Calculated properties

| Compound | Space group | System | Theory | Remark | Result | expt. |
|---|---|---|---|---|---|---|
| ScInN2 | P4/mmm | - | GGA-PBE | - | c33 280.5 GPa; c44 127.2 GPa | - |
| Ag2PbGeO4 | P-3m1 | at 4 GPa | WC | - | density of states N(E) averaged over approximately EF ± 0.2 eV 0.347 states/eV per atom | - |
| cubic Ag2O | Pn-3m | - | GGA-PBE | - | VRH shear modulus G 1.61 GPa; Hill-averaged Young's modulus 4.81 GPa; c11 73.54 GPa; c12 68.77 GPa; c44 1.24 GPa | - |
| In6Se7 | P2_1/m | - | PET-OMAD-S (machine-learned potential) | without LO-TO splitting | highest phonon wavenumber at q = 0 (without LO–TO splitting) 213 cm-1 | - |
| tetragonal HfO2 | - | +1% uniaxial strain along [001] | GGA-PBE | without LO-TO splitting | highest phonon wavenumber at q = 0 (without LO–TO splitting) 660 cm-1 | unstrained HfO2 (monoclinic, P21/c): highest zone-centre phonon 774 cm⁻¹ (highest Raman-active mode, Raman spectroscopy) |
| AlAs | Pa-3 | - | LDA+SOC | doubtful: it includes the strain energy of another functional's geometry | formation energy per atom -0.3 eV per atom | AlAs (F-43m): formation enthalpy -27.8 kcal/mol (298 K) |
| Na2MgSe2 | Ibam | -2.4% uniaxial strain along [001] | LDA | - | CBM effective mass 0.20 m0 | - |
| Sn2SSe | Pmm2 | +2% biaxial strain in the (001) plane | GGA-PBE | - | length of lattice vector a 4.277 Å; unit-cell edge length b 6.080 Å; cell parameter along the c axis 4.224 Å; mass density 5.269 g/cm³; average nearest-neighbor distance 2.872 Å; shortest Sn nearest-neighbour distance 2.788 Å | - |